Simulation summary

SnSi5C6 (P31m, #157) | mBEEF | hole conductivity effective mass (directional harmonic mean) 0.645 mₑ
GdIr3Pt2 (Cmmm, #65) | PBEsol+U | N(E) within ~0.4 eV of E_F 0.794 states/eV per atom | near-E_F spin polarization 1.24 % | maximum spin magnetic moment on a single atom 6.887 μ_B
Mg2NH (R-3m, #166) | vdW-DF3-opt1 | heat of formation -0.68 eV per atom
scheelite-type YVO4, uniaxial [001] strain of -1% | AM05 | theoretical bandgap 2.81 eV [measured: unstrained YVO4 (I41/amd): band gap 3.5 eV (host of activated phosphor)]
rock-salt ScSe (Fm-3m), +2% biaxial strain in the (001) plane, other dimensions held | r2SCAN meta-GGA | nearest-neighbor distance averaged over all atoms 2.730 Å | shortest Sc–X distance (X in the first shell) 2.730 Å | distance from scandium to the furthest atom in its first coordination sphere 2.785 Å
TiRh2Al3 (P4/mmm, #123), +0.75% (001) biaxial strain | HISS (remark: without LO-TO splitting) | highest-frequency Γ mode without LO–TO splitting 408 cm-1
Ag2AsS3 (Imm2, #44), (100) biaxial strain, ε_∥ = -4.5%, ε_⊥ = 0 | optB88-vdW | E(ε) − E(0) 31.42 meV atom⁻¹ | mean in-plane normal stress in the tension-positive convention -5.212 GPa
RaAu2F6 (Immm, #71) | PET-MAD-S 1.6 (machine-learned potential) | heat of formation -2.12 eV per atom
ordered AlP0.5As0.5 (P3m1, #156), +1.2% (0001) biaxial strain | r2SCAN meta-GGA | lowest zone-centre optic mode frequency (negative when imaginary) 95.18 cm-1 | average κ_L at room temperature 57.52 W m-1 K-1 | in-plane (⊥ c) lattice thermal conductivity at room temperature 64.14 W m-1 K-1 | c-axis κ_lat at room temperature 44.27 W m-1 K-1 | average lattice thermal conductivity of the isotopically pure crystal at room temperature 57.52 W m-1 K-1
Ti4MoCu3 (P4/mmm, #123) | DFT-LDA | N(E) within ~0.2 eV of E_F 1.266 states/eV per atom | near-E_F spin polarization -0.88 % | maximum spin magnetic moment on a single atom 0.377 μ_B
LaSeCl (Pmmn, #59) | r2SCAN+D3(BJ) (remark: without LO-TO splitting) | highest-frequency Γ mode without LO–TO splitting 202 cm-1
LaRh2B2O (I4/mmm) | DFT (PBEsol) | N(E) within ~0.2 eV of E_F 0.359 states/eV per atom
Rb3Ag3Sb2 (R-3m) | PET-OMat-S+D3(BJ) (machine-learned potential) | c44 7.86 GPa | Poisson's ratio (Voigt–Reuss–Hill average) 0.324 | speed of sound (longitudinal, polycrystalline) 2.398 km s⁻¹ | transverse acoustic velocity v_T in polycrystalline form 1.224 km s⁻¹ | elastic-constant Debye temperature T_D 127.8 K
Sr2BiBr2 (I4/mmm, #139) | HSE06 hybrid DFT | heat of formation -1.50 eV per atom
Ba2Ga3Si (P-6m2, #187) | DFT (PBEsol) (remark: without LO-TO splitting) | highest-frequency Γ mode without LO–TO splitting 316 cm-1
ordered Cs0.5Rb0.5AgTe (P-3m1, #164) | r2SCAN meta-GGA | lowest zone-centre optic mode frequency (negative when imaginary) 35.82 cm-1
InGa2As3 (Pmm2, #25) | revTPSS | theoretical smallest direct gap 0.169 eV
Ag2CdSiSe4 (Pmn21, #31) | PET-OMat-S (machine-learned potential) | bulk modulus B 45 GPa
AlSb3S2Se4 (Cm, #8) | PET-MAD-S 1.6 (machine-learned potential) | lowest zone-centre optic mode frequency (negative when imaginary) -31.40 cm-1
AuBC4N4 (P-43m), on the lattice of CuBC4N4 | HSE06+BSE | E_b^exc of the direct-exciton ground state 1.357 eV | lowest optically allowed excitonic transition energy 4.066 eV | RI at 589 nm (incl. excitons) 1.964
LuHfGe4 (Pm, #6) | rev-vdW-DF2 (remark: doubtful: it includes the strain energy of another functional's geometry) | heat of formation -0.57 eV per atom
Hf2SnSTe3Se2 (P1) | mTASK | N(E) within ~0.4 eV of E_F 0.128 states/eV per atom
ZnSiSb2 (I-42d) | r2SCAN meta-GGA (remark: doubtful) | ε(0) 15.1
Pb4SnSe2Te3 (R3m, #160) | HSE06 hybrid DFT | theoretical smallest direct gap 0.751 eV